Computed values

[r2SCAN+rVV10//rev-vdW-DF2] reaction HBr* → Br* + H* on Si-terminated C54-TiSi2(111) precovered with 18.4 Si per nm², 1.36 nm² cell (remark: the same calculation in rev-vdW-DF2 missed its lab check on clean surfaces' barriers; the surface itself rearranges; the layer rearranges into a lower form than its reference; the layer is metastable; a lower path, on which other bonds change too, may exist): apparent activation energy relative to the gas-phase reactant = -0.47 eV
[rev-vdW-DF2] loss of one I atom from adsorbed MoO2I2 to the Mo(110) surface, leaving MoO2I* and I*, at a carbon precoverage of 8.9 atoms per nm², 1.12 nm² cell (remark: this method missed its lab check on clean surfaces' barriers; the layer has a lower arrangement that the search missed; the surface itself rearranges; the layer rearranges into a higher form than its reference, and a lower one may exist; may include a further rebuilding of the surface): apparent activation energy relative to the gas-phase reactant = -6.60 eV
[RPBE//rev-vdW-DF2] Al(CH3CH(CH2)CH3)2I* → Al(CH3CH(CH2)CH3)2* + I* on the Al/Sc-terminated Al3Sc(111) surface: apparent activation energy relative to the gas-phase reactant = -0.30 eV
[rev-vdW-DF2] reaction Al(iPr-amd)I2* → Al(iPr-amd)I* + I* on Al/Co-terminated CoAl(110), iPr-amd: N,N'-diisopropylacetamidinate (remark: this method missed its lab check; the program warned about an electronic state): apparent activation energy relative to the gas-phase reactant = -3.40 eV
[rev-vdW-DF2] reaction Rh(acac)(CO)2* → Rh(acac)(CO)* + CO* on Rh(111) precovered with 23.5 B per nm², 1.57 nm² cell, acac: acetylacetonate (remark: this method missed its lab check on clean surfaces' barriers; the layer has a lower arrangement that the search missed; the surface itself rearranges; the search may have missed a lower arrangement of the layer; only an estimate, as no saddle converged): apparent activation energy relative to the gas-phase reactant = -2.78 eV, change in apparent activation energy relative to the clean surface, both measured from the gas phase = 0.25 eV
[r2SCAN+rVV10//rev-vdW-DF2] elementary step RuO3* → RuO2* + O* on the Ru/Si-terminated (110) surface of RuSi in the CsCl structure type (remark: the same calculation in rev-vdW-DF2 missed its lab check; the surface itself rearranges; only an estimate, as no saddle converged; a reactant or product has no intact minimum): apparent activation energy relative to the gas-phase reactant = -4.75 eV
[rev-vdW-DF2] reaction Ir(MeCp)(chd)* → Ir(cyclo[C(CH2)CHCHCHCH])(chd)* + H* on Ir(111) precovered with 1.2 (MeCp) per nm², 1.61 nm² cell, chd: 1,3-cyclohexadiene (remark: this method missed its lab check on clean surfaces' barriers; any barrier to entering the layer is left out): apparent activation energy relative to the gas-phase reactant = -0.16 eV
[r2SCAN+rVV10//rev-vdW-DF2] decomposition of surface-bound C2H4 to surface-bound CH2CH and H on Ru(0001) with 9.8 coadsorbed CH per nm², 1.02 nm² cell (remark: the same calculation in rev-vdW-DF2 missed its lab check on clean surfaces' barriers; any barrier to entering the layer is left out): apparent activation energy relative to the gas-phase reactant = -0.75 eV
[optB88-vdW//rev-vdW-DF2] reaction Al(CH3CH(CH2)CH3)3* → Al(CH3CH(CH2)CH3)2* + CH3CH(CH2)CH3* on Al-terminated θ-CuAl2(001) precovered with 1.1 acac per nm², 1.83 nm² cell, acac: acetylacetonate (remark: the same calculation in rev-vdW-DF2 missed its lab check on clean surfaces' barriers; the barrier may be too high, as the path starts above the reactants' lowest state; the layer rearranges into a higher form than its reference, and a lower one may exist): apparent activation energy relative to the gas-phase reactant = -1.30 eV
[rev-vdW-DF2] cleavage of iodine from surface-bound SiH2I2, with SiH2I and I both staying adsorbed, on NbSi2(10-12) terminated by silicon (remark: this method missed its lab check; it probably has a faster way to split): apparent activation energy relative to the gas-phase reactant = -1.55 eV
[RPBE//rev-vdW-DF2] reaction HI* → H* + I* on Al/Ni-terminated NiAl(110) precovered with 10.7 O per nm², 0.94 nm² cell (remark: the surface itself rearranges; any barrier to entering the layer is left out; the saddle is mainly another motion than the bond's breaking): apparent activation energy relative to the gas-phase reactant = 0.31 eV
[RPBE//rev-vdW-DF2] the reaction SiH3Cl* → SiH2Cl* + H* on Co/Si-terminated CoSi2(110) (remark: it probably has a faster way to split; the saddle is mainly another motion than the bond's breaking): apparent activation energy relative to the gas-phase reactant = 0.21 eV